PET-OMat-S (machine-learned potential) run on CrRu8 (I4/mmm) finished: V/N = 13.6 Å^3/atom
GFN1-xTB (tight binding) run on Pb3CdSeTe3 (Cm) finished: V/N = 28.7 Å^3/atom
PBEsol run on cubic Pb2ScTaO6 (Fm-3m, no. 225) finished: V/N = 13.2 Å^3/atom
PBEsol run on Ta2PtAl3 (R-3m) finished: V/N = 15.3 Å^3/atom
PBEsol run on hafnium selenide (Hf2Se3) (C2/m, no. 12) finished: V/N = 21.6 Å^3/atom
PBEsol run on zirconium tungsten vanadium carbide (ZrW2VC4) (C2/m, no. 12) finished: V/N = 10.5 Å^3/atom
HSEsol run on BaSrIn2 intermetallic (R3m, no. 160) finished: V/N = 37.7 Å^3/atom
r2SCAN+D3(BJ) run on C14H24Ge2 (C2/m, no. 12) finished: V/N = 9.8 Å^3/atom
LDA run on MgIn2 intermetallic (I4/mmm, no. 139), +1.5% axial strain in the [110] direction finished: V/N = 22.4 Å^3/atom
r2SCAN+D3(BJ) run on Hf3S2Se2Te2 (P3m1, no. 156) finished: V/N = 25.9 Å^3/atom
PBEsol run on Hf2ZrScNb4 intermetallic (Cmm2, no. 35), Cmm2 ordering, 67% unlike pairs finished: V/N = 19.6 Å^3/atom
HSE06 run on Co8Pt intermetallic (I4/mmm, no. 139) (remark: doubtful: the cells may differ in a second way, such as a distortion that only some of them made, so their differences needn't come from the stated change) finished: V/N = 12.4 Å^3/atom
PBEsol run on UVC2 (Pnma), +2.25% uniaxial strain along [001] finished: V/N = 11.7 Å^3/atom
PET-OMat-S (machine-learned potential) run on Mn4Co3Pd intermetallic (P4/mmm, no. 123) finished: V/N = 12.5 Å^3/atom
MS-PBEl run on NbNi2 intermetallic (I4/mmm, no. 139) finished: V/N = 13.0 Å^3/atom
PBEsol run on Cd2Zn4S2TeSe3 (Cm, no. 8), +1% axial strain in the [001] direction finished: V/N = 24.1 Å^3/atom